According to LAK, a neutral Se vacancy in TaPtSe$_2$Te$_2$ in No. 164 (24-atom cell, from the pure elements) (remark: doubtful: it includes the strain energy of another functional's geometry) has a formation energy of 1.35 eV.
At the HSE06 level, a (11-20)-oriented Mn$_2$ZnO$_6$ surface in No. 162 (9.6 Å film) shows a largest spin moment on one atom of 2.610 μB.
According to mBEEF, TiAg2F8 in P-3m1 has a formation energy of -2.31 eV/atom.
At the HSE12s level, a neutral Nb antisite on the Mo site (site 3 of 3) in NbMo$_{11}$Al$_4$ in No. 121 (32-atom cell) (remark: doubtful: the average over energy may be far from the value at the Fermi level itself, and can even change the other way) shows a density of states within about 0.4 eV of the Fermi level of 0.310 states/eV per atom.
According to HISS, TaPd$_9$Zn$_2$ in No. 123 has a density of states within about 0.4 eV of the Fermi level of 0.425 states/eV per atom.
At the PBEsol+SOC level, H substituting for O (next to 2 Mo and 2 Ni) in Ni2Mo3O8 in P63mc (1 in 16) (remark: doubtful: the cells may differ in a second way, such as a distortion that only some of them made, so their differences needn't come from the stated change) shows a largest spin moment on one atom of 1.467 μB and a largest orbital moment on one atom, in size of 0.254 μB.
At the HSE06 level, a (110)-oriented half-Heusler VRuSb surface in No. 216 (8.4 Å film) shows an electron affinity of 4.06 eV.
At the HSE06 level, a (110)-oriented alpha-PbO2-type SnO$_2$ surface (3.7 Å film) shows an electron affinity of 5.32 eV. In the lab, SnO2 (P42/mnm) shows an electron affinity of 4.8 eV.
At the HSE06 level, a (11-20) film of BaRhCu2 (about 8 Å thick (on the ordered crystal's own axes)) shows a work function of 3.16 eV.
At the WC level, MgMnTeSe in No. 25 shows a calculated band gap of 0.57 eV.
According to rev-vdW-DF2, Zr$_2$SSe$_3$ in No. 31 has a mean electron effective mass of 0.57 m_e.
According to PBEsol, a neutral As vacancy (next to 4 Ga) in Ga$_5$AlAs$_2$Sb$_4$ in No. 8 (36-atom cell, from the pure elements) (remark: doubtful: a label or description may not fit the structure that was computed) has a formation energy of 2.36 eV.